{"compound": "Si(110) surface with all other sites capped by H", "system": "band of the twist of SiH2 bonded to Ge and Si (mixed with the rock of SiH3 bonded to Si; one mode per cell) at the reacting site after the step Si2H6(g) → Si2H5* + H* (at two bonded surface atoms (bare Ge and bare Ge)), 1.3 nm² cell", "method": "rev-vdW-DF2", "remark": "the product may have lower forms", "harmonic vibrational frequency [cm-1]": 676}
{"compound": "hydroxylated monoclinic HfO2(-111), with 2.3 terminal OH and 2.3 bridging OH per nm²", "system": "band of the rock of CH3 bonded to N (the highest in wavenumber of 3 such; one mode per cell) at the reacting site after the step O-H* + SiMe2(NMe2)2 → O-SiMe2(NMe2)* + HNMe2, 1.3 nm² cell", "method": "DFT (PBEsol)", "remark": "such values missed their lab check in r2SCAN+rVV10; the product may have lower forms", "harmonic vibrational frequency [cm-1]": 1191}
{"compound": "β-Si3N4(0001) functionalized with NH2 at 6.0/nm² and NH at 6.0/nm²", "system": "band of the rock of CH3 bonded to C (the higher in wavenumber of 2 such; 2 modes per cell) at the reacting site after the step N-H* + Hf(MeCp)2Me(OMe) → N-Hf(MeCp)2(OMe)* + CH4, 1.5 nm² cell", "method": "r²SCAN+rVV10", "remark": "such values missed their lab check in r2SCAN+rVV10; the product may have lower forms", "harmonic vibrational frequency (intensity-weighted average) [cm-1]": 1042, "harmonic frequency with H replaced by D [cm-1]": 860}
{"compound": "gaseous ReF3", "system": "name: rhenium trifluoride", "method": "ωB97X-D3(BJ)", "harmonic wave number ν̃ of vibration 1 of 6 in order of increasing energy [cm-1]": 170, "harmonic wave number ν̃ of vibration 2 of 6 in order of increasing energy [cm-1]": 172, "harmonic wave number ν̃ of vibration 3 of 6 in order of increasing energy [cm-1]": 173, "harmonic wave number ν̃ of vibration 4 of 6 in order of increasing energy [cm-1]": 731, "harmonic wave number ν̃ of vibration 5 of 6 in order of increasing energy [cm-1]": 731, "harmonic wave number ν̃ of vibration 6 of 6 in order of increasing energy [cm-1]": 735}
{"compound": "(101)-oriented alpha-cristobalite SiO2 with 4.9 Q3 Si-OH surface sites per nm²", "system": "band of the bend of OH bonded to Si (mixed with the rock of CH3 bonded to C; the highest in wavenumber of 3 such; one mode per cell) at the reacting site after the step O-H* + Mo(NtBu)2(NMe2)2 → O-Mo(NtBu)2(NMe2)* + HNMe2, 1.6 nm² cell", "method": "r²SCAN+rVV10", "remark": "such values missed their lab check in r2SCAN+rVV10; the product may have lower forms", "harmonic vibrational frequency [cm-1]": 1049}
{"compound": "gaseous ScF3", "system": "name: scandium trifluoride", "method": "ωB97X-D3(BJ)", "harmonic wave number ν̃ of vibration 1 of 6 in order of increasing energy [cm-1]": 95, "harmonic wave number ν̃ of vibration 2 of 6 in order of increasing energy [cm-1]": 162, "harmonic wave number ν̃ of vibration 3 of 6 in order of increasing energy [cm-1]": 165, "harmonic wave number ν̃ of vibration 4 of 6 in order of increasing energy [cm-1]": 626, "harmonic wave number ν̃ of vibration 5 of 6 in order of increasing energy [cm-1]": 721, "harmonic wave number ν̃ of vibration 6 of 6 in order of increasing energy [cm-1]": 722}
{"compound": "AlN", "system": "H–N complex (H_i–N_i), charge -2, Cs symmetry, local vibrational mode: the 2nd highest of 4", "method": "DFT (r2SCAN)", "harmonic frequency [cm-1]": 1381, "harmonic vibrational frequency (72-site supercell, single k-point) [cm-1]": 1388}
{"compound": "Ge", "system": "F–H complex (F_i–H_i), at the measured lattice, charge 0, C3v symmetry, local vibrational mode: the 2nd highest of 3, mainly a stretch of Ge-F", "method": "hybrid DFT (HSE06)", "remark": "the structure may be metastable in r2SCAN", "harmonic vibrational frequency (64-site supercell, single k-point) [cm-1]": 448}
{"compound": "hydroxylated α-Al2O3(0001), with 15.3 bridging OH per nm²", "system": "band of the symmetric Si-C stretch of CH3 bonded to Si (mixed with the skeletal bend at Si bonded to two C, N and O; one mode per cell) at the reacting site after the step O-H* + SiMe2(NMe2)2 → O-SiMe2(NMe2)* + HNMe2, 1.4 nm² cell", "method": "rev-vdW-DF2", "remark": "such values missed their lab check in r2SCAN+rVV10; the product may have lower forms", "harmonic vibrational frequency [cm-1]": 663}
{"compound": "4H-SiC", "space_group": "P63mc", "system": "C on Si's site next to interstitial H, 4H polytype, charge +1, Cs symmetry, local vibrational mode: the 3rd highest of 6", "method": "PBEsol at r²SCAN's lattice", "remark": "may lie within the host's longitudinal optical band", "harmonic vibrational frequency (96-site supercell, single k-point) [cm-1]": 1005}
{"compound": "bixbyite Y2O3", "system": "Al–Si complex (Al_Y–Si_Y), charge -1, C1 symmetry, local vibrational mode: the highest of 5 found about its light atoms", "method": "RPBE at r²SCAN's lattice", "remark": "its lab check passed, but had no case like this; the structure may be metastable in r2SCAN", "harmonic frequency [cm-1]": 689}
{"compound": "gaseous RuClBr2⁺", "system": "triplet, cation of: dibromochlororuthenium", "method": "ωB97X-D3(BJ)", "remark": "a ground state's spin is unsure", "harmonic wave number ν̃ of vibration 1 of 6 in order of increasing energy [cm-1]": 32, "harmonic wave number ν̃ of vibration 2 of 6 in order of increasing energy [cm-1]": 82, "harmonic wave number ν̃ of vibration 3 of 6 in order of increasing energy [cm-1]": 101, "harmonic wave number ν̃ of vibration 4 of 6 in order of increasing energy [cm-1]": 317, "harmonic wave number ν̃ of vibration 5 of 6 in order of increasing energy [cm-1]": 401, "harmonic wave number ν̃ of vibration 6 of 6 in order of increasing energy [cm-1]": 509}